Computed values

Formula, Symmetry, Functional, Shear modulus [GPa], Tensile modulus [GPa]
sodium iron nitride (NaFe4N4), R-3m, DFT (r2SCAN), 54, 140